First-principles data

We ran r2SCAN meta-GGA on Ti2CuZn3 (Fmmm) and found that its heat of formation is -0.20 eV/atom.

We ran r²SCAN+rVV10 on BaHfSb2 (R-3m) and found that its heat of formation is -0.93 eV/atom.